RhNi₄Al₅ (110) (P4/mmm), 6.1 Å film by PBEsol -> E_vac − EF 4.81 eV
Rh₄NiZn, (100)-oriented film, about 13 Å thick (on the ordered crystal's own axes), with Fe for the outermost Ni by HSE12s (remark: doubtful) -> E_vac − EF 4.63 eV
HfTa2NbN4 (P3m1), (11-20) surface, 7.5 Å film by LDA -> E_vac − EF 3.90 eV
ZrTiN (010) (Pmmn), 10.3 Å film by LDA -> E_vac − EF 3.44 eV
Ti₄CrGa₃ (100) (I4/mmm), 8.5 Å film by r2SCAN -> E_vac − EF 4.54 eV
Mg₃Pd₂Ag₃ (101̄0) (P6̄2m), 6.3 Å film by r²SCAN+SOC -> E_vac − EF 4.02 eV
FeCo₅Zn₂ (100) (I4/mmm), 9.8 Å film by PBEsol -> E_vac − EF 4.95 eV
BaAg, (010)-oriented film, about 10 Å thick by optB88-vdW -> E_vac − EF 1.80 eV
CaScPt2Ga2 (P-3m1), (11-20) surface, 8.7 Å film by r²SCAN+SOC -> E_vac − EF 3.86 eV
SrRh₂As₂ (001) (P2₁/c), 12.6 Å film by HSE06 -> E_vac − EF 4.16 eV
VNi₂Ga (100) (I4/mmm), 7.8 Å film by r2SCAN -> E_vac − EF 4.66 eV
RuCo₄Ni (110) (Amm2), 5.3 Å film by WC -> E_vac − EF 4.25 eV
RhNbSe₂Te₂ (Pm), two-dimensional crystal, 2 layers by MVS (remark: doubtful) -> E_vac − EF 5.45 eV
YPd₃Au₄ (100) (Immm), 4.0 Å film by PBEsol -> E_vac − EF 4.55 eV
NbCoCuIn (110) (F4̄3m), 6.5 Å film by HSE06 -> E_vac − EF 4.49 eV
Sr₂Cu₂CoO₂S₂ (100) (I4/mmm), 5.7 Å film by PBEsol -> E_vac − EF 3.58 eV
V₂Pd₃ (001) (Cmcm), 4.3 Å film by r2SCAN -> E_vac − EF 4.68 eV
Ag5Cu (Cm), (010) surface, 4.2 Å film by PBEsol (remark: doubtful) -> E_vac − EF 4.48 eV
Mn₂Fe₅Co (112̄0) (P3m1), 4.9 Å film by HISS (remark: doubtful: the cells may differ in a second way, such as a distortion that only some of them made, so their differences needn't come from the stated change) -> E_vac − EF 3.87 eV
Au₃Ge₂ (010) (P1̄), 21.0 Å film by vdW-DF3-opt2 -> E_vac − EF 4.69 eV
ScHf4Rh5 (P4/mmm), (101) surface, 9.5 Å film by r2SCAN -> E_vac − EF 3.75 eV
TiNi3Zn2 (P4/mmm), (110) surface, 7.7 Å film by r2SCAN -> E_vac − EF 4.36 eV
Ta2Al (I41/amd), (001) surface, 12.9 Å film by rev-vdW-DF2 -> E_vac − EF 4.73 eV
YNi2Sb2 (P4/nmm), (100) surface, 8.7 Å film by PBEsol -> E_vac − EF 4.22 eV